First-principles data

1. Zr3Co3Ge2As in P-62m: DFT (r2SCAN) V/N 16 Å3/atom
2. CoPtAl in Cmcm: DFT (r2SCAN) site magnetic moment (max.) 1.75 μB, saturation magnetization 0.00 T, unsigned degree of spin polarisation at EF 0.00 %, energy change from FM to the most stable non-FM ordering -70 meV per magnetic atom